Computed values

At the DFT (PBEsol) level, Rb2AuAgSe2 (space group C2/m, No. 12) shows a compression modulus of 15 GPa. At the PET-OMat-S (machine-learned potential) level, Cu6SnWSe4S4 (space group Imm2) (remark: without LO-TO splitting) shows a maximum zone-center phonon frequency (no LO-TO splitting) of 407 1/cm. At the SevenNet-0 (machine-learned potential) level, ScCuCoGa (space group F-43m, No. 216) shows a compression modulus of 120 GPa. According to DFT-LDA, HfSn2S6 (space group R-3) (remark: doubtful: it includes the strain energy of another functional's geometry) has a formation energy of -0.82 eV per atom. According to r2SCAN meta-GGA, IrCoAl2 (space group Fm-3m, No. 225) has an atomic volume of 12.5 A^3/atom. According to PET-OMat-S (machine-learned potential), Sn3PbSi2 (space group Imm2, No. 44) (+3.6% (100) biaxial strain, out-of-plane dimension fixed) (remark: without LO-TO splitting) has a maximum zone-center phonon frequency (no LO-TO splitting) of 289 1/cm. According to MACE-MPA-0 (machine-learned potential), CoPtAl5 (space group Cm, No. 8) has a Voigt–Reuss–Hill shear modulus of 40.22 GPa, a VRH Young's modulus of 108.4 GPa, a Poisson's ratio (Hill) of 0.347, a polycrystalline P-wave velocity of 5.198 km s⁻¹, a v_t (polycrystal) of 2.513 km s⁻¹ and an elastic-constant Debye temperature T_D of 345.0 K. At the r2SCAN meta-GGA level, Mg2CdSe2Te (space group Cmc21) (-3% uniaxial strain along [100], other dimensions held) shows a lowest zone-center optical phonon frequency (negative if imaginary) of 38.56 1/cm, an average high-frequency dielectric constant of 5.173 and a direction-averaged n(0) of 2.275. According to DFT-LDA, Mg2Ga2PN (space group Imma, No. 74) has an atomic volume of 16.0 A^3/atom. At the DFT (PBEsol) level, GeSi3 (space group I-42d, No. 122) (uniaxial strain ∥ [100]: -3%) shows a lowest zone-center optical phonon frequency (negative if imaginary) of 105.3 1/cm. According to DFT (PBEsol), Lu2O2Se (space group P-3m1, No. 164) has a formation energy of -3.10 eV per atom. According to r²SCAN+D3(BJ)-ATM, La6IrO12 (space group R-3, No. 148) (uniaxial strain ∥ [0001]: +0.8%) has a net magnetization of 0.16 μ_B/atom.